Calculated properties

transition-state theory on r²SCAN-D4//PBE0-D3(BJ) gives the gas-phase reaction AlCl2(NiPr2) → AlHCl2 + iPrN=CMe2 (remark: not checked against measurements; the saddle lies below the separated products) a log10 of the high-pressure rate constant in s⁻¹ (200 °C) of 1.1, a log10 of the high-pressure rate constant in s⁻¹ (300 °C) of 3.2 and a log10 of the high-pressure rate constant in s⁻¹ (400 °C) of 4.8.
transition-state theory on PBE0-D3(BJ) gives the gas-phase reaction GaH2(OtBu) → GaH2(OH) + Me2C=CH2 (remark: not checked against measurements) a log10 of the high-pressure rate constant in s⁻¹ (200 °C) of -12.7, a log10 of the high-pressure rate constant in s⁻¹ (300 °C) of -8.0 and a log10 of the high-pressure rate constant in s⁻¹ (400 °C) of -4.7.
transition-state theory on r²SCAN-D4//PBE0-D3(BJ) predicts that the gas-phase reaction GeH3(iBu) → GeH4 + Me2C=CH2 (remark: not checked against measurements) has a log10 of the high-pressure rate constant in s⁻¹ (200 °C) of -25.7, a log10 of the high-pressure rate constant in s⁻¹ (300 °C) of -18.9 and a log10 of the high-pressure rate constant in s⁻¹ (400 °C) of -14.1.
transition-state theory on PBE0-D3(BJ) gives the gas-phase reaction AsH2(CF3) → AsH + CHF3 (remark: not checked against measurements; the products need a change of spin) a log10 of the high-pressure rate constant in s⁻¹ (200 °C) of -14.0, a log10 of the high-pressure rate constant in s⁻¹ (300 °C) of -9.2 and a log10 of the high-pressure rate constant in s⁻¹ (400 °C) of -5.8.
transition-state theory on r²SCAN-D4//PBE0-D3(BJ) predicts that the gas-phase reaction SbH2(NEt2) → SbH2(NHEt) + C2H4 (remark: not checked against measurements) has a log10 of the high-pressure rate constant in s⁻¹ (200 °C) of -12.7, a log10 of the high-pressure rate constant in s⁻¹ (300 °C) of -8.2 and a log10 of the high-pressure rate constant in s⁻¹ (400 °C) of -4.9.
transition-state theory on ωB97M(2)//PBE0-D3(BJ) predicts that the gas-phase reaction Si(OMe)3(OEt) → Si(OH)(OMe)3 + C2H4 (remark: not checked against measurements) has a log10 of the high-pressure rate constant in s⁻¹ (200 °C) of -15.8, a log10 of the high-pressure rate constant in s⁻¹ (300 °C) of -10.7 and a log10 of the high-pressure rate constant in s⁻¹ (400 °C) of -7.0.
transition-state theory on CCSD(T)//PBE0-D3(BJ) predicts that the gas-phase reaction B(OMe)3 → BH(OMe)2 + HCHO (remark: not checked against measurements) has a log10 of the high-pressure rate constant in s⁻¹ (200 °C) of -21.7, a log10 of the high-pressure rate constant in s⁻¹ (300 °C) of -15.5 and a log10 of the high-pressure rate constant in s⁻¹ (400 °C) of -11.1.
transition-state theory on PBE0-D3(BJ) predicts that the gas-phase reaction SiF3(NiPr2) → SiHF3 + iPrN=CMe2 (remark: not checked against measurements) has a log10 of the high-pressure rate constant in s⁻¹ (200 °C) of -16.8, a log10 of the high-pressure rate constant in s⁻¹ (300 °C) of -11.6 and a log10 of the high-pressure rate constant in s⁻¹ (400 °C) of -7.9.
transition-state theory on PBE0-D3(BJ) gives the gas-phase reaction Ga(tBu)Cl2 → GaHCl2 + Me2C=CH2 (remark: not checked against measurements) a log10 of the high-pressure rate constant in s⁻¹ (200 °C) of -8.9, a log10 of the high-pressure rate constant in s⁻¹ (300 °C) of -5.1 and a log10 of the high-pressure rate constant in s⁻¹ (400 °C) of -2.5.
transition-state theory on ωB97M-V//PBE0-D3(BJ) predicts that the gas-phase reaction NbO(NMe2)3 → Nb(O)H(NMe2)2 + MeN=CH2 (remark: not checked against measurements) has a log10 of the high-pressure rate constant in s⁻¹ (200 °C) of -8.0, a log10 of the high-pressure rate constant in s⁻¹ (300 °C) of -4.3 and a log10 of the high-pressure rate constant in s⁻¹ (400 °C) of -1.7.
transition-state theory on ωB97M(2)//PBE0-D3(BJ) gives the gas-phase reaction Ti(C5Me5)(OtBu)3 → Ti(C5Me5)(OH)(OtBu)2 + Me2C=CH2 (remark: not checked against measurements) a log10 of the high-pressure rate constant in s⁻¹ (200 °C) of -11.8, a log10 of the high-pressure rate constant in s⁻¹ (300 °C) of -7.4 and a log10 of the high-pressure rate constant in s⁻¹ (400 °C) of -4.2.
transition-state theory on r²SCAN-D4//PBE0-D3(BJ) gives the gas-phase reaction SnH3(OH) → SnH2 + H2O (remark: not checked against measurements) a log10 of the high-pressure rate constant in s⁻¹ (200 °C) of -7.3, a log10 of the high-pressure rate constant in s⁻¹ (300 °C) of -3.7 and a log10 of the high-pressure rate constant in s⁻¹ (400 °C) of -1.1.
transition-state theory on ωB97M(2)//PBE0-D3(BJ) predicts that the gas-phase reaction ZnCl(NMe2) → ZnHCl + MeN=CH2 (remark: not checked against measurements) has a log10 of the high-pressure rate constant in s⁻¹ (200 °C) of -7.3, a log10 of the high-pressure rate constant in s⁻¹ (300 °C) of -3.6 and a log10 of the high-pressure rate constant in s⁻¹ (400 °C) of -1.0.
transition-state theory on CCSD(T)//PBE0-D3(BJ) predicts that the gas-phase reaction Zr(OMe)3(OEt) → Zr(OH)(OMe)3 + C2H4 (remark: not checked against measurements) has a log10 of the high-pressure rate constant in s⁻¹ (200 °C) of -17.2, a log10 of the high-pressure rate constant in s⁻¹ (300 °C) of -11.7 and a log10 of the high-pressure rate constant in s⁻¹ (400 °C) of -7.8.
transition-state theory on ωB97M-V//PBE0-D3(BJ) gives the gas-phase reaction Al(nBu)Cl2 → AlHCl2 + C4H8 (C4H8: 1-butene) (remark: not checked against measurements) a log10 of the high-pressure rate constant in s⁻¹ (200 °C) of -2.6, a log10 of the high-pressure rate constant in s⁻¹ (300 °C) of 0.1 and a log10 of the high-pressure rate constant in s⁻¹ (400 °C) of 2.1.
transition-state theory on ωB97M-V//PBE0-D3(BJ) gives the gas-phase reaction ZnMe(OEt) → ZnMe(OH) + C2H4 (remark: not checked against measurements) a log10 of the high-pressure rate constant in s⁻¹ (200 °C) of -14.7, a log10 of the high-pressure rate constant in s⁻¹ (300 °C) of -9.8 and a log10 of the high-pressure rate constant in s⁻¹ (400 °C) of -6.3.
transition-state theory on ωB97M(2)//PBE0-D3(BJ) predicts that the gas-phase reaction Y(NHMe)3 → YH(NHMe)2 + HN=CH2 (remark: not checked against measurements; the saddle lies below the separated products) has a log10 of the high-pressure rate constant in s⁻¹ (200 °C) of -4.3, a log10 of the high-pressure rate constant in s⁻¹ (300 °C) of -0.4 and a log10 of the high-pressure rate constant in s⁻¹ (400 °C) of 2.3.
transition-state theory on r²SCAN-D4//PBE0-D3(BJ) predicts that the gas-phase reaction TiCpEt3 → TiCpHEt2 + C2H4 (remark: not checked against measurements) has a log10 of the high-pressure rate constant in s⁻¹ (200 °C) of -2.5, a log10 of the high-pressure rate constant in s⁻¹ (300 °C) of 0.2 and a log10 of the high-pressure rate constant in s⁻¹ (400 °C) of 2.1.
transition-state theory on CCSD(T)//PBE0-D3(BJ) predicts that the gas-phase reaction Ta(NtBu)(NMe2)3 → Ta(NtBu)H(NMe2)2 + MeN=CH2 (remark: not checked against measurements; the saddle lies below the separated products) has a log10 of the high-pressure rate constant in s⁻¹ (200 °C) of -7.4, a log10 of the high-pressure rate constant in s⁻¹ (300 °C) of -3.8 and a log10 of the high-pressure rate constant in s⁻¹ (400 °C) of -1.3.
transition-state theory on ωB97M(2)//PBE0-D3(BJ) predicts that the gas-phase reaction Bi(NEtMe)3 → Bi(NHMe)(NEtMe)2 + C2H4 (remark: not checked against measurements) has a log10 of the high-pressure rate constant in s⁻¹ (200 °C) of -15.4, a log10 of the high-pressure rate constant in s⁻¹ (300 °C) of -10.4 and a log10 of the high-pressure rate constant in s⁻¹ (400 °C) of -6.9.
transition-state theory on CCSD(T)//PBE0-D3(BJ) gives the gas-phase reaction CuEt → CuH + C2H4 (remark: not checked against measurements) a log10 of the high-pressure rate constant in s⁻¹ (200 °C) of -5.5, a log10 of the high-pressure rate constant in s⁻¹ (300 °C) of -2.3 and a log10 of the high-pressure rate constant in s⁻¹ (400 °C) of 0.0.
transition-state theory on PBE0-D3(BJ) predicts that the gas-phase reaction InEt2(hmds) → InHEt(hmds) + C2H4 (hmds: bis(trimethylsilyl)amido) (remark: not checked against measurements) has a log10 of the high-pressure rate constant in s⁻¹ (200 °C) of -6.9, a log10 of the high-pressure rate constant in s⁻¹ (300 °C) of -3.4 and a log10 of the high-pressure rate constant in s⁻¹ (400 °C) of -0.9.
transition-state theory on PBE0-D3(BJ) predicts that the gas-phase reaction Nb(NtBu)(OiPr)3 → Nb(NtBu)(OH)(OiPr)2 + propene (remark: not checked against measurements) has a log10 of the high-pressure rate constant in s⁻¹ (200 °C) of -14.4, a log10 of the high-pressure rate constant in s⁻¹ (300 °C) of -9.4 and a log10 of the high-pressure rate constant in s⁻¹ (400 °C) of -5.9.
transition-state theory on ωB97M-V//PBE0-D3(BJ) predicts that the gas-phase reaction GaMe2(NiPr2) → GaMe2(NHiPr) + propene (remark: not checked against measurements) has a log10 of the high-pressure rate constant in s⁻¹ (200 °C) of -17.1, a log10 of the high-pressure rate constant in s⁻¹ (300 °C) of -11.8 and a log10 of the high-pressure rate constant in s⁻¹ (400 °C) of -8.0.